DFT results

formula  case  functional  remark  activation energy of the vacancy hop relative to Cu's own (barrier difference less binding) [eV]
Sb_Cu substitutional defect in amorphous Cu$_{50}$Zr$_{50}$  site average  RPBE on r2SCAN geometries  the same calculation in r2SCAN missed its lab check; a learned potential made the glass; only 1 site gave a value; sites were chosen for an easy hop of the host's atom  0.00